DFT results

Task: estimate the DFT-LDA result for PdPtNi2 (space group P4/mmm).
Answer: electronic density of states near the Fermi level (within about 0.2 eV) 1.821 states/eV per atom, ⟨v_F⟩ 2.498 10⁵ m/s, degree of spin polarisation around E_F -33.98 % and maximum local spin moment 0.503 Bohr magnetons